Calculated properties

GGA-PBEsol predicts that trigonal K2RhO2F (P-3m1) has a ΔH_f of -1.6 eV per atom.
MS-PBEl gives monoclinic Zr2Pt2S2Te5Se (Cm) (remark: doubtful: it includes the strain energy of another functional's geometry) a ΔH_f of -0.7 eV per atom.
Measurements on FeSi (FeSi type, P213) find a formation enthalpy of -19.2 kcal/mol. GGA-PBEsol predicts that hexagonal FeSi (iron monosilicide) (P6/mmm) has a ΔH_f of -0.4 eV per atom.
r2SCAN+rVV10 predicts that rhombohedral Ta2V3Ni (R-3m) has a ΔH_f of -0.2 eV per atom.
r2SCAN+D4 gives KNaI2Cl4 (P-1) a ΔH_f of -1.3 eV per atom.
r2SCAN+rVV10 predicts that monoclinic CaSbS2Br (C2/m) (remark: doubtful: it includes the strain energy of another functional's geometry) has a ΔH_f of -1.4 eV per atom.
HSE predicts that monoclinic In3Al2GaSb6 (C2/m) has a ΔH_f of 0.0 eV per atom.
GGA-PBEsol predicts that orthorhombic Nb3Fe3Ni3InGa2 (Imm2) has a ΔH_f of -0.2 eV per atom.